{"formula": "HfSiO4", "sg": "I41/amd", "case": "F on O's site next to Ti on Hf's site, charge -1, Cs symmetry, atom: the defect's F, with 1 Si and 1 Hf as neighbours", "xc": "r²SCAN", "bond angle Si-F-Hf [degrees]": 169}